First-principles data

monoclinic Cd₂(CN₂)F₂ (C2/m) / r2SCAN / dNN(C–N): 1.23 Å / dNN(Cd–F): 2.22 Å
monoclinic C₁₅H₁₄N₂O (P2₁) / r2SCAN+rVV10 / dNN(H–N): 1.01 Å / dNN(C–H): 1.08 Å / dNN(C–O): 1.24 Å / dNN(C–N): 1.34 Å / distance between nearest carbon atoms: 1.39 Å
Ba2RhO3F (P4/nmm) / r2SCAN / dNN(Rh–O): 1.98 Å / dNN(Rh–F): 2.60 Å / dNN(Ba–O): 2.63 Å
rhombohedral Rb₂Cu₃NiF₁₂ (R3̄m) / r2SCAN+U / dNN(Cu–F): 1.88 Å / dNN(Ni–F): 1.98 Å / dNN(Rb–F): 3.02 Å
hexagonal Ta₄Co₃ (P6/mmm) / r2SCAN / distance between nearest cobalt atoms: 2.42 Å / distance between nearest tantalum atoms: 2.51 Å
filled skutterudite NaFe₄Sb₁₂ / r2SCAN / dNN(Fe–Sb): 2.58 Å / dNN(Na–Sb): 3.44 Å
cubic ZrCoIrGa (F4̄3m) / r2SCAN / dNN(Co–Ga): 2.70 Å / dNN(Zr–Co): 2.70 Å / dNN(Zr–Ir): 2.70 Å
orthorhombic Co₂Ni₅Pd (Immm) / r2SCAN / dNN(Co–Ni): 2.36 Å / distance between nearest palladium atoms: 2.50 Å